{"formula": "Ni2 Ta1 Te2", "sg": "Pnma", "case": "free-standing 2D crystal, 2L", "xc": "r2SCAN+D3(BJ)", "⟨d_NN⟩ [Å]": 2.501, "distance between the outermost atomic planes [Å]": 14.06, "avg. interlayer spacing [Å]": 8.624}
{"formula": "HfGe2", "sg": "Cmcm", "case": "(100) surface, 3.8 Å film", "xc": "r2SCAN", "⟨d_NN⟩ [Å]": 2.575, "height difference between the highest and lowest nuclei in the film [Å]": 4.261, "shortest nearest-neighbor distance [Å]": 2.496}
{"formula": "Mo4 V1", "sg": "C2/m", "case": "(010) facet, 8.7-Å-thick slab", "xc": "r2SCAN", "⟨d_NN⟩ [Å]": 2.603, "height difference between the highest and lowest nuclei in the film [Å]": 6.480, "shortest nearest-neighbor distance [Å]": 2.580}
{"formula": "Ag1 Bi1 In1", "sg": "F-43m", "case": "(110) facet, 12.0-Å-thick slab", "xc": "r2SCAN", "⟨d_NN⟩ [Å]": 2.914, "height difference between the highest and lowest nuclei in the film [Å]": 9.974, "shortest nearest-neighbor distance [Å]": 2.806}
{"formula": "Nb6 Ta1", "sg": "I4/mmm", "case": "(100) facet, 8.2-Å-thick slab", "xc": "r2SCAN", "⟨d_NN⟩ [Å]": 2.754, "height difference between the highest and lowest nuclei in the film [Å]": 6.232, "shortest nearest-neighbor distance [Å]": 2.718}
{"formula": "L12 Pt3In", "case": "(111) facet, 4.6-Å-thick slab", "xc": "r2SCAN", "⟨d_NN⟩ [Å]": 2.755, "height difference between the highest and lowest nuclei in the film [Å]": 2.784, "shortest nearest-neighbor distance [Å]": 2.721}
{"formula": "BaPdSi3", "sg": "I4mm", "case": "(100) surface, 4.4 Å film", "xc": "r2SCAN", "⟨d_NN⟩ [Å]": 2.603, "height difference between the highest and lowest nuclei in the film [Å]": 3.005, "shortest nearest-neighbor distance [Å]": 2.384}
{"formula": "In1 Ir1 Y2", "sg": "P4/mmm", "case": "(110) facet, 4.9-Å-thick slab", "xc": "r2SCAN", "⟨d_NN⟩ [Å]": 2.882, "height difference between the highest and lowest nuclei in the film [Å]": 2.568, "shortest nearest-neighbor distance [Å]": 2.750}
{"formula": "Ge1 Ni1 V1", "sg": "P21/m", "case": "(010) facet, 4.0-Å-thick slab", "xc": "r2SCAN", "⟨d_NN⟩ [Å]": 2.226, "height difference between the highest and lowest nuclei in the film [Å]": 2.514, "shortest nearest-neighbor distance [Å]": 1.961}
{"formula": "Mg1 Tl1 Y1", "case": "(10-10) thin film, approximately 13 Å thick, with Au on the outermost Tl sites", "xc": "PBEsol", "⟨d_NN⟩ [Å]": 2.864, "distance between the outermost atomic planes [Å]": 11.35, "substituent–host nearest-neighbor distance in the film [Å]": 2.643}
{"formula": "Ba8 Pd2 Pt3", "sg": "C2/m", "case": "(110) facet, 7.6-Å-thick slab", "xc": "r2SCAN", "⟨d_NN⟩ [Å]": 3.038, "height difference between the highest and lowest nuclei in the film [Å]": 5.687, "shortest nearest-neighbor distance [Å]": 2.975}
{"formula": "Ni1 Ru1 W2", "case": "(100) thin film, ~8 Å thick ({110} of the parent tetragonal lattice), outermost Ni replaced by Co", "xc": "PBEsol", "⟨d_NN⟩ [Å]": 2.588, "distance between the outermost atomic planes [Å]": 5.612, "substituent–host nearest-neighbor distance in the film [Å]": 2.561}
{"formula": "Ga4 Sc1 Ta2", "case": "(101) thin film, thickness ≈ 13 Å, indices referred to the ordered cell, Zn substituted for the outermost Ga", "xc": "PBEsol", "⟨d_NN⟩ [Å]": 2.654, "distance between the outermost atomic planes [Å]": 10.83, "substituent–host nearest-neighbor distance in the film [Å]": 2.686}
{"formula": "Cr1 Ga1 Ir1 Ru1", "case": "(110) thin film, approximately 10 Å thick, with Mn on the outermost Cr sites", "xc": "PBEsol", "⟨d_NN⟩ [Å]": 2.502, "distance between the outermost atomic planes [Å]": 8.878, "substituent–host nearest-neighbor distance in the film [Å]": 2.590}
{"formula": "Cu1 Nb1 Pt1", "case": "(11-20) thin film, approximately 9 Å thick, with Mn on the outermost Cu sites", "xc": "PBEsol", "⟨d_NN⟩ [Å]": 2.585, "distance between the outermost atomic planes [Å]": 7.121, "substituent–host nearest-neighbor distance in the film [Å]": 2.601}
{"formula": "Ga2 Ge2 O7", "sg": "P21/c", "case": "(010) facet, 14.6-Å-thick slab", "xc": "HSE06", "⟨d_NN⟩ [Å]": 1.766, "height difference between the highest and lowest nuclei in the film [Å]": 13.78, "shortest nearest-neighbor distance [Å]": 1.697}
{"formula": "Pd4 Ti3", "sg": "I4/mmm", "case": "(001) facet, 10.2-Å-thick slab", "xc": "r2SCAN", "⟨d_NN⟩ [Å]": 2.590, "height difference between the highest and lowest nuclei in the film [Å]": 8.169, "shortest nearest-neighbor distance [Å]": 2.522}
{"formula": "Ba1 Bi1 K1", "sg": "P63/mmc", "case": "(10-10) facet, 10.5-Å-thick slab", "xc": "r2SCAN", "⟨d_NN⟩ [Å]": 3.424, "height difference between the highest and lowest nuclei in the film [Å]": 8.931, "shortest nearest-neighbor distance [Å]": 3.365}
{"formula": "Pt2 Si3", "sg": "P63/mmc", "case": "(10-10) facet, 13.5-Å-thick slab", "xc": "r2SCAN", "⟨d_NN⟩ [Å]": 2.418, "height difference between the highest and lowest nuclei in the film [Å]": 12.30, "shortest nearest-neighbor distance [Å]": 2.282}
{"formula": "Ca2Pd2Cu", "sg": "Immm", "case": "(100) surface, 8.5 Å film", "xc": "r2SCAN", "⟨d_NN⟩ [Å]": 2.661, "height difference between the highest and lowest nuclei in the film [Å]": 6.439, "shortest nearest-neighbor distance [Å]": 2.488}
{"formula": "S2 Sc3 Se1", "sg": "Immm", "case": "(001) facet, 11.1-Å-thick slab", "xc": "r2SCAN", "⟨d_NN⟩ [Å]": 2.597, "height difference between the highest and lowest nuclei in the film [Å]": 9.490, "shortest nearest-neighbor distance [Å]": 2.566}
{"formula": "Hf3S4Te2", "sg": "C2/m", "case": "sheet, 1 layer", "xc": "r2SCAN+D3(BJ)", "⟨d_NN⟩ [Å]": 2.599, "distance between the outermost atomic planes [Å]": 3.803, "lattice parameter a [Å]": 3.714, "b-axis lattice constant [Å]": 19.43}
{"formula": "Br1 F3 K2 Pd1", "sg": "Amm2", "case": "(010) facet, 19.8-Å-thick slab", "xc": "HSE06", "⟨d_NN⟩ [Å]": 2.244, "height difference between the highest and lowest nuclei in the film [Å]": 18.86, "shortest nearest-neighbor distance [Å]": 1.952}
{"formula": "Cu2 Ni1 Sc3", "sg": "Cmmm", "case": "(010) facet, 6.7-Å-thick slab", "xc": "r2SCAN", "⟨d_NN⟩ [Å]": 2.668, "height difference between the highest and lowest nuclei in the film [Å]": 4.390, "shortest nearest-neighbor distance [Å]": 2.616}
{"formula": "Rh2In3", "sg": "P-3m1", "case": "(0001) surface, 21.9 Å film", "xc": "r2SCAN", "⟨d_NN⟩ [Å]": 2.723, "height difference between the highest and lowest nuclei in the film [Å]": 20.29, "shortest nearest-neighbor distance [Å]": 2.713}
{"formula": "In1 Ti8", "sg": "I4/mmm", "case": "(100) facet, 4.4-Å-thick slab", "xc": "r2SCAN", "⟨d_NN⟩ [Å]": 2.736, "height difference between the highest and lowest nuclei in the film [Å]": 2.742, "shortest nearest-neighbor distance [Å]": 2.663}
{"formula": "Ag1 Br1 Cl1", "sg": "Cm", "case": "free-standing 2D crystal, 4L", "xc": "r2SCAN+D3(BJ)", "⟨d_NN⟩ [Å]": 2.513, "distance between the outermost atomic planes [Å]": 20.30, "avg. interlayer spacing [Å]": 5.763}
{"formula": "Al1 Cu1 Pd2", "sg": "I4/mmm", "case": "(100) facet, 8.0-Å-thick slab", "xc": "r2SCAN", "⟨d_NN⟩ [Å]": 2.579, "height difference between the highest and lowest nuclei in the film [Å]": 6.023, "shortest nearest-neighbor distance [Å]": 2.558}
{"formula": "cesium hexachlorocerate(IV) (Cs2CeCl6)", "sg": "P-3m1", "case": "(0001) facet, 6.0-Å-thick slab", "xc": "HSE06", "⟨d_NN⟩ [Å]": 2.835, "height difference between the highest and lowest nuclei in the film [Å]": 2.953, "shortest nearest-neighbor distance [Å]": 2.608}
{"formula": "Mg1 Se3 Te1 Zn3", "sg": "P3m1", "case": "(11-20) facet, 4.1-Å-thick slab", "xc": "HSE06", "⟨d_NN⟩ [Å]": 2.427, "height difference between the highest and lowest nuclei in the film [Å]": 2.785, "shortest nearest-neighbor distance [Å]": 2.386}
{"formula": "Pd1 Rh4", "sg": "Immm", "case": "(001) facet, 20.2-Å-thick slab", "xc": "r2SCAN", "⟨d_NN⟩ [Å]": 2.632, "height difference between the highest and lowest nuclei in the film [Å]": 18.71, "shortest nearest-neighbor distance [Å]": 2.585}
{"formula": "O1 P1 Rh1 Y1", "sg": "P4/nmm", "case": "(100) facet, 5.9-Å-thick slab", "xc": "r2SCAN", "⟨d_NN⟩ [Å]": 2.215, "height difference between the highest and lowest nuclei in the film [Å]": 4.186, "shortest nearest-neighbor distance [Å]": 2.158}